Relaxed structures from a DFT study of Ti on Ga's site at the Ga core of the 30° Shockley partial in GaAs (F-43m)

They can include metastable forms and reference structures, such as a clean host or a free molecule. Learned potentials proposed many of the starting structures, and made any amorphous part.

The defect in the perfect supercell (As288Ga287Ti, charge -1, net moment 2 μB), relaxed in r2SCAN:
576
Lattice="20.8284 -19.6372 0 20.8284 19.6372 0 0 0 16.0337" pbc="T T T"
As 20.827 -17.184 0
Ga 23.14 -16.366 0
As 16.199 -13.907 0.001
As 23.139 -13.911 0.001
Ga 18.513 -13.091 0
Ga 25.454 -13.093 0
As 11.57 -10.635 0
As 18.512 -10.636 0
As 25.452 -10.639 0.001
Ga 13.884 -9.817 0
Ga 20.827 -9.819 0
Ga 27.767 -9.819 -0.001
As 13.884 -7.363 0
As 20.825 -7.365 0
As 27.743 -7.365 0.014
Ga 9.257 -6.544 -0.001
Ga 16.199 -6.545 0
Ga 23.14 -6.547 0
As 9.257 -4.089 0
As 16.2 -4.091 0
As 23.144 -4.093 0
As 30.092 -4.097 0
Ga 4.625 -3.273 0
Ga 11.571 -3.271 0
Ga 18.515 -3.274 0
Ga 25.461 -3.277 -0.001
As 4.627 -0.818 0
As 11.571 -0.817 0
As 18.516 -0.82 -0.001
As 25.46 -0.821 0
As 32.391 -0.792 0.014
As 39.342 -0.82 -0.001
Ga 6.941 0.001 0
Ga 13.886 0.003 -0.001
Ga 20.831 -0.001 -0.001
Ga 27.776 -0.003 -0.001
Ga 34.712 0.003 -0.001
As 6.942 2.454 0
As 13.886 2.455 -0.001
As 20.83 2.453 -0.001
As 27.772 2.454 0
As 34.713 2.46 0.001
Ga 9.257 3.276 0
Ga 16.201 3.273 -0.001
Ga 23.144 3.272 -0.001
Ga 30.085 3.277 0
Ga 37.027 3.275 0
As 9.258 5.727 -0.001
As 16.2 5.724 -0.001
As 23.143 5.727 -0.001
As 30.084 5.732 0
Ga 18.513 6.548 0
Ga 25.457 6.546 -0.001
Ga 32.399 6.548 0
Ga 11.572 6.558 -0.001
As 18.513 9.001 -0.002
As 25.457 9.001 -0.001
Ga 13.903 9.82 0.026
Ga 20.825 9.819 0
Ga 27.77 9.821 -0.001
As 13.92 12.248 0.05
As 20.83 12.273 -0.001
As 27.772 12.275 -0.001
Ga 16.204 13.074 0.026
Ga 23.141 13.091 -0.001
As 23.141 15.546 -0.001
Ga 18.502 16.358 -0.001
Ga 20.824 19.635 0
Ga 19.668 -16.366 2.004
As 19.668 -13.911 2.005
As 26.614 -13.909 2.004
Ga 15.041 -13.09 2.005
Ga 21.983 -13.093 2.005
As 15.041 -10.635 2.005
As 21.982 -10.639 2.005
As 28.931 -10.634 2.002
Ga 10.413 -9.817 2.004
Ga 17.355 -9.818 2.004
Ga 24.296 -9.82 2.005
As 10.414 -7.362 2.003
As 17.354 -7.364 2.004
As 24.285 -7.366 2.01
As 31.246 -7.36 1.997
Ga 33.58 -6.563 2.011
Ga 12.728 -6.544 2.003
Ga 19.669 -6.547 2.004
Ga 26.598 -6.548 2.012
As 5.785 -4.09 2.004
As 12.728 -4.09 2.004
As 19.672 -4.093 2.004
As 26.615 -4.092 2.006
As 33.553 -4.097 1.997
Ga 8.099 -3.271 2.004
Ga 15.043 -3.272 2.004
Ga 21.987 -3.275 2.004
Ga 28.936 -3.279 1.996
Ga 35.866 -3.282 1.996
As 1.157 -0.819 2.004
As 8.1 -0.817 2.004
As 15.043 -0.818 2.003
As 21.987 -0.82 2.003
As 28.928 -0.82 2.006
As 35.868 -0.822 2.002
Ga 3.47 0 2.004
Ga 10.414 0.002 2.004
Ga 17.359 -0.001 2.003
Ga 24.303 -0.002 2.003
Ga 31.238 0.015 2.012
Ga 38.181 -0.004 2.002
As 3.471 2.455 2.004
As 10.415 2.455 2.004
As 17.359 2.451 2.003
As 24.301 2.453 2.003
As 31.238 2.468 2.01
As 38.183 2.453 2.004
Ga 5.785 3.275 2.004
Ga 12.729 3.276 2.004
Ga 19.673 3.272 2.003
Ga 26.616 3.272 2.004
Ga 33.556 3.276 2.005
As 12.73 5.727 2.003
As 19.673 5.726 2.003
As 26.614 5.727 2.003
As 33.555 5.731 2.005
Ga 15.051 6.531 2.013
Ga 21.986 6.545 2.003
Ga 28.927 6.548 2.004
Ga 8.102 6.55 2.002
As 15.054 8.974 2.018
As 21.987 9 2.003
As 28.928 9.003 2.003
Ga 10.42 9.826 1.996
Ga 17.36 9.816 2.008
Ga 24.299 9.819 2.003
As 17.385 12.271 2.018
As 24.302 12.274 2.003
Ga 19.687 13.089 2.013
Ga 26.614 13.093 2.003
As 19.672 15.545 2.003
Ga 21.983 16.363 2.004
As 20.827 -17.184 4.008
Ga 23.14 -16.365 4.008
As 16.197 -13.911 4.009
As 23.142 -13.91 4.008
Ga 18.511 -13.093 4.009
Ga 25.457 -13.09 4.008
As 11.57 -10.634 4.008
As 18.511 -10.638 4.009
As 25.457 -10.636 4.008
Ga 13.883 -9.817 4.008
Ga 20.825 -9.82 4.009
Ga 27.774 -9.817 4.006
As 13.883 -7.363 4.008
As 20.821 -7.365 4.011
As 27.77 -7.363 4.008
Ga 30.092 -6.55 4
Ga 9.258 -6.543 4.007
Ga 16.197 -6.545 4.008
Ga 23.135 -6.547 4.012
As 9.257 -4.089 4.008
As 16.199 -4.091 4.008
As 23.142 -4.092 4.009
As 30.087 -4.093 4.006
As 37.026 -4.094 4.006
Ga 4.628 -3.271 4.008
Ga 11.571 -3.271 4.008
Ga 18.515 -3.275 4.007
Ga 25.459 -3.275 4.008
Ga 32.406 -3.279 4
As 4.629 -0.817 4.008
As 11.572 -0.817 4.008
As 18.516 -0.822 4.007
As 25.457 -0.819 4.009
As 32.397 -0.819 4.008
As 39.34 -0.821 4.007
Ga 6.942 0.003 4.008
Ga 13.886 0.001 4.008
Ga 20.83 -0.002 4.007
Ga 27.773 -0.002 4.008
Ga 34.712 -0.004 4.006
As 6.944 2.457 4.008
As 13.887 2.453 4.008
As 20.83 2.452 4.007
As 27.771 2.455 4.009
As 34.712 2.453 4.008
Ga 9.258 3.277 4.008
Ga 16.205 3.264 4.011
Ga 23.144 3.271 4.007
Ga 30.082 3.28 4.012
Ga 37.025 3.27 4.008
As 9.259 5.73 4.008
As 16.207 5.714 4.014
As 23.144 5.726 4.007
As 30.082 5.734 4.011
Ga 18.518 6.543 4.01
Ga 25.458 6.546 4.008
Ga 32.398 6.548 4.009
Ga 11.575 6.55 4.007
As 11.573 9.003 4.006
As 18.52 8.996 4.01
As 25.459 9.001 4.007
Ga 13.891 9.816 4.008
Ga 20.832 9.816 4.01
Ga 27.771 9.822 4.007
As 13.889 12.271 4.024
As 20.843 12.271 4.014
As 27.774 12.276 4.007
Ga 16.203 13.086 4.008
Ga 23.151 13.091 4.011
As 23.144 15.546 4.008
Ga 18.51 16.359 4.007
Ga 20.824 19.635 4.008
Ga 19.668 -16.367 6.012
As 19.669 -13.911 6.013
As 26.615 -13.908 6.013
Ga 15.04 -13.092 6.013
Ga 21.984 -13.092 6.012
As 15.04 -10.637 6.013
As 21.984 -10.638 6.013
As 28.93 -10.634 6.013
Ga 10.413 -9.816 6.012
Ga 17.354 -9.819 6.013
Ga 24.299 -9.819 6.013
As 10.414 -7.361 6.012
As 17.351 -7.365 6.013
As 24.298 -7.364 6.013
As 31.242 -7.362 6.013
Ga 12.727 -6.544 6.012
Ga 19.664 -6.547 6.013
Ga 26.616 -6.548 6.012
Ga 33.561 -6.549 6.012
As 5.787 -4.089 6.012
As 12.728 -4.09 6.012
As 19.67 -4.093 6.013
As 26.616 -4.092 6.013
As 33.554 -4.092 6.013
Ga 8.1 -3.27 6.012
Ga 15.043 -3.273 6.012
Ga 21.985 -3.274 6.013
Ga 28.934 -3.278 6.013
Ga 35.869 -3.281 6.013
As 1.156 -0.819 6.012
As 8.101 -0.816 6.012
As 15.044 -0.82 6.012
As 21.986 -0.82 6.013
As 28.929 -0.821 6.013
As 35.868 -0.822 6.013
Ga 3.469 0 6.012
Ga 10.415 0.003 6.012
Ga 17.36 -0.007 6.013
Ga 24.301 -0.001 6.012
Ga 31.244 -0.002 6.013
Ga 38.181 -0.005 6.012
As 17.363 2.444 6.013
As 3.471 2.455 6.012
As 10.415 2.457 6.012
As 24.3 2.454 6.012
As 31.24 2.456 6.013
As 38.183 2.452 6.012
Ga 5.785 3.275 6.012
Ga 12.731 3.275 6.012
Ga 19.675 3.269 6.013
Ga 26.614 3.273 6.012
Ga 33.555 3.272 6.013
As 12.73 5.728 6.012
As 19.676 5.722 6.013
As 26.614 5.728 6.012
As 33.554 5.728 6.013
Ga 8.102 6.55 6.012
Ga 15.047 6.542 6.012
Ga 21.989 6.543 6.012
Ga 28.925 6.553 6.012
As 15.047 8.995 6.012
As 21.991 8.997 6.012
As 28.927 9.006 6.012
Ga 10.42 9.822 6.013
Ga 17.36 9.816 6.012
Ga 24.303 9.818 6.012
As 17.363 12.271 6.013
As 24.311 12.273 6.012
Ga 19.675 13.089 6.012
Ga 26.62 13.094 6.012
As 19.671 15.544 6.012
Ga 21.984 16.363 6.012
As 20.827 -17.184 8.017
Ga 23.14 -16.365 8.017
As 16.197 -13.911 8.016
As 23.142 -13.91 8.017
Ga 18.511 -13.093 8.016
Ga 25.457 -13.09 8.017
As 11.57 -10.634 8.016
As 18.511 -10.638 8.016
As 25.457 -10.636 8.017
Ga 13.883 -9.817 8.017
Ga 20.825 -9.82 8.016
Ga 27.774 -9.817 8.019
As 13.883 -7.363 8.017
As 20.821 -7.366 8.014
As 27.77 -7.363 8.017
Ga 30.092 -6.55 8.025
Ga 9.258 -6.543 8.017
Ga 16.197 -6.545 8.017
Ga 23.135 -6.547 8.013
As 9.257 -4.089 8.017
As 16.199 -4.091 8.017
As 23.142 -4.092 8.016
As 30.087 -4.093 8.019
As 37.026 -4.094 8.019
Ga 4.628 -3.271 8.016
Ga 11.571 -3.271 8.017
Ga 18.515 -3.275 8.018
Ga 25.459 -3.275 8.017
Ga 32.406 -3.279 8.026
As 4.629 -0.817 8.016
As 11.572 -0.817 8.017
As 18.516 -0.822 8.018
As 25.457 -0.819 8.016
As 32.397 -0.819 8.017
As 39.34 -0.821 8.017
Ga 6.942 0.003 8.017
Ga 13.886 0.001 8.017
Ga 20.83 -0.002 8.018
Ga 27.773 -0.002 8.017
Ga 34.712 -0.004 8.019
As 6.944 2.457 8.017
As 13.887 2.453 8.017
As 20.83 2.452 8.018
As 27.771 2.455 8.016
As 34.712 2.453 8.017
Ga 9.258 3.277 8.017
Ga 16.205 3.264 8.014
Ga 23.144 3.271 8.018
Ga 30.082 3.28 8.013
Ga 37.025 3.27 8.017
As 9.259 5.73 8.018
As 16.207 5.714 8.011
As 23.144 5.726 8.018
As 30.082 5.734 8.014
Ga 18.518 6.543 8.015
Ga 25.458 6.546 8.017
Ga 32.398 6.548 8.016
Ga 11.575 6.55 8.018
As 11.573 9.003 8.019
As 18.52 8.996 8.015
As 25.459 9.001 8.018
Ga 13.892 9.817 8.016
Ga 20.832 9.816 8.015
Ga 27.771 9.822 8.018
As 13.888 12.271 8.001
As 20.843 12.271 8.011
As 27.774 12.276 8.018
Ga 16.203 13.086 8.016
Ga 23.151 13.091 8.013
As 23.144 15.546 8.017
Ga 18.51 16.359 8.018
Ga 20.824 19.635 8.017
Ga 19.668 -16.366 10.021
As 19.668 -13.911 10.02
As 26.614 -13.909 10.021
Ga 15.041 -13.09 10.02
Ga 21.983 -13.093 10.02
As 15.041 -10.635 10.021
As 21.982 -10.639 10.02
As 28.931 -10.634 10.023
Ga 10.413 -9.817 10.021
Ga 17.355 -9.818 10.021
Ga 24.296 -9.82 10.02
As 10.414 -7.362 10.022
As 17.354 -7.364 10.021
As 24.286 -7.366 10.015
As 31.246 -7.36 10.028
Ga 33.58 -6.563 10.014
Ga 12.728 -6.544 10.021
Ga 19.669 -6.547 10.021
Ga 26.598 -6.548 10.013
As 5.785 -4.09 10.021
As 12.728 -4.09 10.021
As 19.672 -4.093 10.021
As 26.615 -4.092 10.019
As 33.553 -4.097 10.028
Ga 8.099 -3.271 10.021
Ga 15.043 -3.272 10.021
Ga 21.987 -3.275 10.021
Ga 28.936 -3.279 10.029
Ga 35.866 -3.282 10.028
As 1.157 -0.819 10.021
As 8.1 -0.817 10.021
As 15.043 -0.818 10.021
As 21.987 -0.82 10.021
As 28.928 -0.82 10.019
As 35.868 -0.822 10.023
Ga 3.47 0 10.021
Ga 10.414 0.002 10.021
Ga 17.359 -0.001 10.022
Ga 24.303 -0.002 10.022
Ga 31.238 0.015 10.013
Ga 38.181 -0.004 10.023
As 3.471 2.455 10.021
As 10.415 2.455 10.021
As 17.359 2.451 10.022
As 24.301 2.453 10.021
As 31.238 2.468 10.015
As 38.183 2.453 10.021
Ga 5.785 3.275 10.021
Ga 12.729 3.276 10.021
Ga 19.673 3.272 10.021
Ga 26.616 3.272 10.021
Ga 33.556 3.276 10.02
As 12.73 5.727 10.022
As 19.673 5.726 10.022
As 26.614 5.727 10.021
As 33.555 5.731 10.02
Ga 15.051 6.531 10.012
Ga 21.986 6.545 10.021
Ga 28.927 6.548 10.021
Ga 8.101 6.55 10.023
As 15.054 8.974 10.007
As 21.987 9 10.022
As 28.928 9.003 10.021
Ga 10.42 9.826 10.029
Ga 17.359 9.816 10.017
Ga 24.299 9.819 10.021
As 17.384 12.271 10.007
As 24.302 12.274 10.022
Ga 19.687 13.089 10.012
Ga 26.614 13.093 10.021
As 19.672 15.545 10.022
Ga 21.983 16.363 10.021
As 20.827 -17.184 12.025
Ga 23.14 -16.366 12.024
As 16.199 -13.907 12.024
As 23.139 -13.911 12.024
Ga 18.513 -13.091 12.025
Ga 25.454 -13.093 12.025
As 11.57 -10.635 12.025
As 18.512 -10.636 12.025
As 25.452 -10.639 12.024
Ga 13.884 -9.817 12.025
Ga 20.827 -9.819 12.025
Ga 27.767 -9.819 12.026
As 13.884 -7.363 12.025
As 20.825 -7.365 12.025
As 27.743 -7.365 12.011
Ga 30.06 -6.563 12.037
Ga 9.257 -6.544 12.025
Ga 16.199 -6.545 12.025
Ga 23.14 -6.548 12.025
As 9.257 -4.089 12.025
As 16.2 -4.091 12.025
As 23.144 -4.093 12.025
As 30.092 -4.097 12.025
As 37.024 -4.097 12.031
Ga 4.625 -3.273 12.025
Ga 11.571 -3.271 12.025
Ga 18.515 -3.274 12.025
Ga 25.461 -3.277 12.026
Ga 32.406 -3.244 12.037
As 4.627 -0.818 12.025
As 11.571 -0.817 12.025
As 18.516 -0.82 12.025
As 25.46 -0.821 12.025
As 32.391 -0.792 12.011
As 39.342 -0.82 12.026
Ga 6.941 0.001 12.025
Ga 13.886 0.003 12.025
Ga 20.831 -0.001 12.025
Ga 27.776 -0.003 12.026
Ga 34.712 0.003 12.026
As 6.942 2.454 12.025
As 13.886 2.455 12.026
As 20.83 2.453 12.026
As 27.772 2.454 12.025
As 34.713 2.46 12.024
Ga 9.257 3.276 12.025
Ga 16.201 3.273 12.026
Ga 23.144 3.272 12.025
Ga 30.085 3.277 12.025
Ga 37.027 3.275 12.025
As 9.258 5.727 12.026
As 16.201 5.724 12.026
As 23.143 5.727 12.026
As 30.084 5.731 12.025
Ga 18.513 6.548 12.025
Ga 25.457 6.546 12.025
Ga 32.399 6.548 12.025
Ga 11.572 6.558 12.026
As 11.575 9.005 12.031
As 18.513 9.001 12.026
As 25.457 9.001 12.025
Ga 13.903 9.82 11.999
Ga 20.825 9.819 12.025
Ga 27.77 9.821 12.025
As 13.92 12.248 11.975
As 20.831 12.273 12.026
As 27.772 12.275 12.025
Ga 16.204 13.074 11.999
Ga 23.141 13.091 12.025
As 23.141 15.546 12.025
Ga 18.501 16.358 12.026
Ga 20.824 19.635 12.024
Ga 19.674 -16.358 14.029
As 19.672 -13.905 14.029
As 26.604 -13.921 14.029
Ga 15.041 -13.09 14.029
Ga 21.985 -13.09 14.029
As 28.909 -10.661 14.029
As 15.041 -10.635 14.029
As 21.984 -10.636 14.029
Ga 10.413 -9.817 14.029
Ga 17.356 -9.818 14.029
Ga 24.299 -9.819 14.029
Ga 31.211 -9.816 14.029
As 10.414 -7.362 14.029
As 17.355 -7.364 14.029
As 24.294 -7.365 14.029
As 31.177 -7.387 14.029
Ga 12.728 -6.544 14.029
Ga 19.669 -6.547 14.029
Ga 26.611 -6.55 14.029
Ti 33.555 -6.545 14.03
As 5.785 -4.09 14.029
As 12.728 -4.09 14.029
As 19.672 -4.093 14.029
As 26.618 -4.093 14.029
As 33.556 -4.022 14.03
Ga 8.099 -3.271 14.029
Ga 15.043 -3.272 14.029
Ga 21.988 -3.275 14.029
Ga 28.939 -3.281 14.029
Ga 35.857 -3.245 14.029
As 1.154 -0.822 14.029
As 8.1 -0.817 14.029
As 15.043 -0.818 14.029
As 21.988 -0.82 14.029
As 28.931 -0.821 14.029
As 35.886 -0.793 14.029
Ga 3.466 -0.004 14.029
Ga 10.414 0.003 14.029
Ga 17.359 -0.001 14.029
Ga 24.304 -0.003 14.029
Ga 31.244 0.004 14.029
Ga 38.192 0.014 14.029
As 3.466 2.45 14.029
As 10.415 2.456 14.029
As 17.359 2.452 14.029
As 24.301 2.453 14.029
As 31.241 2.461 14.029
As 38.191 2.467 14.029
Ga 5.779 3.266 14.029
Ga 12.729 3.28 14.029
Ga 19.672 3.273 14.029
Ga 26.616 3.272 14.029
Ga 33.556 3.275 14.029
As 12.729 5.731 14.029
As 19.671 5.727 14.029
As 26.614 5.728 14.029
As 33.556 5.73 14.029
Ga 8.088 6.533 14.029
Ga 21.984 6.546 14.029
Ga 28.927 6.548 14.029
Ga 15.043 6.557 14.029
As 15.038 9.003 14.029
As 21.985 9.001 14.029
As 28.928 9.003 14.029
Ga 17.348 9.824 14.029
Ga 24.298 9.819 14.029
As 17.352 12.276 14.029
As 24.302 12.274 14.029
Ga 19.66 13.086 14.029
Ga 26.613 13.093 14.029
As 19.667 15.543 14.029
Ga 21.978 16.36 14.029
Ga 30.06 -6.563 16.022
As 37.024 -4.097 16.028
Ga 32.406 -3.244 16.022
As 11.575 9.005 16.028
